Q: What does r²SCAN give for a (0 1 0)-oriented LaMg3Zn2 surface [C2/m, no. 12] (LaMg3Zn2-terminated, with LaMg3Zn2 beneath)?
A: The outward displacement of the outermost Zn atoms relative to the slab centre is -0.19 Å, the outward displacement of the outermost La atoms relative to the slab centre is -0.22 Å and the outward displacement of the outermost Mg atoms relative to the slab centre is 0.02 Å.

Task: estimate the r²SCAN result for the (010) surface of CaAg [Cmcm] (ending in Ca over Ag).
Answer: outward displacement of the outermost Ca atoms relative to the slab centre -0.05 Å

Task: estimate the r²SCAN result for a (10-10)-oriented MnCo3Ga2 surface [P-3m1, no. 164] (MnCo2Ga-terminated, with Co2Ga2 beneath).
Answer: outward displacement of the outermost Mn atoms relative to the slab centre 0.08 Å, outward displacement of the outermost Co atoms relative to the slab centre -0.14 Å and outward displacement of the outermost Ga atoms relative to the slab centre 0.04 Å

Q: What does r²SCAN give for a (1 1 0)-oriented Ti4NbBi4 surface [I4/m, no. 87] (Bi-terminated, with Ti beneath)?
A: The outward displacement of the outermost Bi atoms relative to the slab centre is -0.03 Å.

Task: estimate the r²SCAN+rVV10 result for a (1 1 2)-oriented C16H12MnN2O4 surface [P-1, no. 2] (terminated by H (out of CH), with O (out of OH2), N, half a plane of C, H, 2 H (out of OH2), C (out of CH) and C beneath).
Answer: outward displacement of the outermost H atoms relative to the slab centre 0.47 Å

Task: estimate the r²SCAN result for a (1 0 -1)-oriented La4Ni2Zn3 surface [P2/m, no. 10] (terminated by half a plane of Zn, with La beneath).
Answer: outward displacement of the outermost Zn atoms relative to the slab centre -0.14 Å

Task: estimate the r²SCAN result for the (110) surface of Ag2ZnSnS4 [I-42m] (ending in half a plane of Ag2S2 over ZnSnS2).
Answer: outward displacement of the outermost Ag atoms relative to the slab centre -0.62 Å and outward displacement of the outermost S atoms relative to the slab centre 0.17 Å

Q: What does r²SCAN+rVV10 give for a (1 0 -1)-oriented BiScS3 surface [P2_1/m, no. 11] (S-terminated, with ScS beneath)?
A: The outward displacement of the outermost S atoms relative to the slab centre is 0.05 Å.

Q: What does r²SCAN give for the (0 0 1) face of magnesium hydroxide fluoride (Mg(OH)F) [Pnma, no. 62] (H-terminated, with half a plane of F, O and 2 Mg beneath)?
A: The outward displacement of the outermost H atoms relative to the slab centre is -0.01 Å.

Task: estimate the r²SCAN result for a (2 0 -1)-oriented Bi2RuO6 surface [C2/m, no. 12] (O-terminated, with O, O and RuO beneath).
Answer: outward displacement of the outermost O atoms relative to the slab centre 0.29 Å

Q: What does r²SCAN give for a (1 1 0)-oriented ScCuAu surface [I4mm, no. 107] (ScCuAu-terminated, with ScCuAu beneath)?
A: The outward displacement of the outermost Sc atoms relative to the slab centre is 0.07 Å, the outward displacement of the outermost Cu atoms relative to the slab centre is -0.14 Å and the outward displacement of the outermost Au atoms relative to the slab centre is -0.07 Å.

Q: What does r²SCAN give for a (1 2 1)-oriented Hf3Cu4Si4 surface [Immm, no. 71] (Cu-terminated, with Si beneath)?
A: The outward displacement of the outermost Cu atoms relative to the slab centre is -0.12 Å.